DFT results

Task: estimate the PBEsol result for a 2D slab of V₂Se₂Te (remark: doubtful).
Answer: E_vac − E_F 5.0 eV

Q: What does r2SCAN give for a 2D slab of CuNiO₄?
A: The E_vac − E_F is 8.0 eV.

Q: What does LDA give for a sheet of V3SSe2Te3 (on the lattice of Pt3SSe2Te3) (remark: doubtful)?
A: The E_vac − E_F is 5.4 eV.

Task: estimate the WC result for a 2D slab of PbSnNF (-2.4% equibiaxial in-plane strain) (remark: doubtful: it relaxed to a cell whose proportions differ from the given one's by over 8%).
Answer: E_vac − E_F 5.0 eV

Q: What does PBE give for a sheet of BiTaSe4 (-0.5% uniaxial strain in its plane, at right angles to a shortest lattice vector)?
A: The E_vac − E_F is 5.5 eV.

Q: What does HSE03 give for a 2D slab of TiSeTe (remark: doubtful: this k-mesh is coarse for a metal)?
A: The E_vac − E_F is 4.7 eV.

Task: estimate the PBE result for a 2D slab of NbWS₄ (-2% in-plane uniaxial strain perpendicular to the shortest lattice vector).
Answer: E_vac − E_F 5.9 eV

Q: What does SCAN give for a 2D slab of Ti₃SnSe₈?
A: The E_vac − E_F is 5.5 eV.

Q: What does PBEsol give for a 2D slab of ReMoS₄ (+0.8% in-plane uniaxial strain perpendicular to the shortest lattice vector)?
A: The E_vac − E_F is 4.5 eV.

Q: What does r2SCAN give for a 2D slab of niobium diselenide?
A: The E_vac − E_F is 5.7 eV.

Task: estimate the LDA+SOC result for a 2D slab of Re₂S₃Se (remark: doubtful).
Answer: E_vac − E_F 4.6 eV

Q: What does WC give for a 2D slab of Zr₂SSe₂Te (+1% equibiaxial in-plane strain)?
A: The E_vac − E_F is 5.1 eV.